First-principles data

compound  symmetry  case  theory  magnetic moment per atom [μ_B/atom]
Hf2Mn3Ge(10-10)  P63/mmc, hexagonal  film thickness 8.5 Å  HISS  1.6
HoRu2Si2  I4/mmm, tetragonal  -  r2SCAN  0.8
Rh4Pd  -  (001) thin film, t_film ≈ 14 Å, surface ∥ parent {110}_cubic, outermost Rh → Co  HISS  1.3
BaSr2Fe2Si4O14  C2, monoclinic  -  HSE06  0.4